Computed values

crystal; space group; system; theory; remark; Si-29 contact hyperfine constant [MHz]; anisotropic part b of the silicon-29 hyperfine interaction (where A∥ = a + 2b) [MHz]
diamond cubic Si; Fd-3m; Ta on Si's site, charge -1, spin 1, about Td symmetry, nucleus: Si with 4 Si at 2.35 to 2.36 Å, 7.72 Å from the atom with the most spin, mean of 12 alike; PBEsol on HSE06 geometries; the isotropic part lacks core polarization; -1.96; 0.07